DFT results

When a neutral S vacancy (site 1 of 3) in Cd3Hg3S5Te (Cm) (36-atom cell) is calculated with DFT-PBEsol, the mean radial shift ⟨Δr⟩ of the defect's first neighbours (negative if inward) is -0.208 Å and the largest atomic shift in the host crystal is 1.125 Å. We ran PBEsol+D3(BJ) on tetragonal GaGe2Sb (I-42d, tetragonal) (remark: doubtful: it includes the strain energy of another functional's geometry) and found that its E_f is 0.07 eV per atom. When a tetragonal Hf2CN(100) slab (P4/nmm, tetragonal) (slab thickness = 9.7 Å) is calculated with HSE03+SOC (remark: doubtful: it includes the strain energy of another functional's geometry), the surface energy γ is 3.52 J/m2. We ran MGGAC on the (100) surface of Ca2PdH4 (I4/mmm) (7.0 Å film) and found that its E_vac − E_CBM is 3.21 eV. We ran r2SCAN+D3(BJ)-ATM on the Rh_V defect (site 2 of 3) in monoclinic V3Ba2O9 (P21, monoclinic) (site fraction 1/6) and found that its total spin moment per cell is 2 μ_B and its largest on-site spin moment is 0.694 μ_B. We ran SOGGA11 on the Cl_O defect (2-fold site) in trigonal CaBa3Ge2O8 (P-3m1, trigonal) (site fraction 1/16) and found that its total spin moment per cell is 1 μ_B and its largest on-site spin moment is 0.261 μ_B. We ran rev-vdW-DF2 on a two-dimensional (2D) nanosheet of monoclinic W2NbS4Te2 (Cm, monoclinic) (layer count 2) and found that its work function is 5.43 eV. We ran DFT (LDA) on a monoclinic Al3GaN2P2(010) slab (Cm, monoclinic) (slab thickness = 3.5 Å) and found that its VBM depth below vacuum is 5.73 eV. When a (100) film of HfZrMo (about 8 Å thick, with Ti for the outermost Zr) is calculated with DFT-HSE06, the computed energy band gap is 0.00 eV. When a neutral W-on-Nb antisite in NbWGeSi3 (P4mm) (24-atom cell) is calculated with DFT-r2SCAN, the mean radial shift ⟨Δr⟩ of the defect's first neighbours (negative if inward) is -0.022 Å and the largest atomic shift in the host crystal is 0.029 Å. When the P_O defect (next to 6 Sr) in cubic Sr3BaO4 (Pm-3m, cubic) (site fraction 1/16) is calculated with r2SCAN+D4, the total spin moment per cell is 1 μ_B. We ran r2SCAN+SOC on Cu3AsTe4 (Pmn21) and found that its mean density of states in a window of roughly ±0.4 eV centred on EF is 0.383 states/eV per atom. We ran DFT-HSE06 on a tetragonal rubidium calcium trichloride(100) slab (P4/mbm, tetragonal) (slab thickness = 3.7 Å) and found that its computed min. direct gap is 5.567 eV. When orthorhombic Ir4MnTa3 (Cmmm, orthorhombic) is calculated with DFT-r2SCAN, the cell volume per atom is 15.4 Å³/atom. When the (100) surface of Ba2CuGe2O7 (P-421m) (8.5 Å film) is calculated with DFT-PBEsol, the E_vac − E_CBM is 3.64 eV. We ran optB88-vdW on a two-dimensional (2D) nanosheet of monoclinic NbTlOBr4 (C2, monoclinic) (layer count 1) and found that its energy of cleavage is 0.33 J/m2. When Pt3Ni2Au (P4/mmm) is calculated with DFT (LDA), the computed energy band gap is 0.00 eV. When the S_Se defect (next to 3 Na, 2 Sc and 1 Y) in monoclinic ScYNa2Se4 (P2/m, monoclinic) (dopant: S, 4.17%) is calculated with HISS, the computed maximum gap around the Fermi energy is 2.853 eV and the computed HOMO-LUMO gap is 2.853 eV. When a monoclinic Zn3NiPt(110) slab (C2/c, monoclinic) (slab thickness = 8.2 Å) is calculated with DFT-HSE06, the work function is 4.37 eV. We ran HISS on an orthorhombic TaZn2N3(100) slab (Cmc21, orthorhombic) (slab thickness = 9.7 Å) and found that its E_vac − E_CBM is 2.66 eV. We ran DFT-PBEsol on orthorhombic Zn3TeSe2 (I212121, orthorhombic) and found that its conduction-band effective mass is 0.06 mₑ. We ran OFR2 on a neutral Sc-on-Cu antisite (site 3 of 3) in CaSc2Cu9 (C2/m) (36-atom cell, from the pure elements) (remark: doubtful: it includes the strain energy of another functional's geometry) and found that its formation energy is 0.47 eV. When the In_Pd (q = 0) defect in tetragonal In2Pd (I4/mcm, tetragonal) (calculated in a cell of 24 atoms) is calculated with DFT-r2SCAN, the mean density of states in a window of roughly ±0.4 eV centred on EF is 0.393 states/eV per atom. We ran DFT-r2SCAN on the Ru_Co defect (site 1 of 2) in tetragonal Al2PtCo2IrMn2 (P-4m2, tetragonal) (site fraction 1/8) and found that its mean density of states in a window of roughly ±0.4 eV centred on EF is 0.436 states/eV per atom, its spin polarization around the Fermi energy is 39.10 %, its total spin moment per cell is 35.81 μ_B and its largest on-site spin moment is 3.496 μ_B. When the (11-20) surface of LaSF (P-6m2) (4.1 Å film) is calculated with HSE12s, the computed min. direct gap is 2.640 eV. As measured, bulk LaSF (tetragonal, PbFCl type, P4/nmm) has an optical gap of 3.0 eV (diffuse reflectance). When an orthorhombic CdMgSSe(100) slab (Pmn21, orthorhombic) (slab thickness = 6.2 Å) is calculated with DFT-r2SCAN, the surface energy γ is 0.49 J/m2. When a monoclinic Zn2Cd3S5(100) slab (C2, monoclinic) (slab thickness = 17.9 Å) is calculated with DFT-HSE06, the computed min. direct gap is 2.031 eV. When the (11-20) surface of In5NP4 (R3m) (6.1 Å film) is calculated with HISS, the computed energy band gap is 1.82 eV. When CsRb3Ge2Cl6Br2 (Amm2) is calculated with DFT-PBEsol (remark: doubtful), the conduction-band effective mass is 0.23 mₑ. When the F_O defect (site 1 of 2) in rhombohedral TaInMn2O6 (R3, rhombohedral) (site fraction 1/24) is calculated with DFT-r2SCAN (remark: doubtful), the total spin moment per cell is 0.407 μ_B and the largest on-site spin moment is 4.320 μ_B. When monoclinic PtSrBaO3 (C2/m, monoclinic) is calculated with MACE-MPA-0 (machine-learned potential), the bulk modulus B0 is 90 GPa. We ran DFT-PBEsol on a tetragonal Fe4Ge(110) slab (I4/m, tetragonal) (slab thickness = 13.1 Å) and found that its avg. NN distance rNN is 2.410 Å, its extent of the slab's atomic coordinates along the surface normal is 12.15 Å and its minimum distance between any two atoms is 2.341 Å.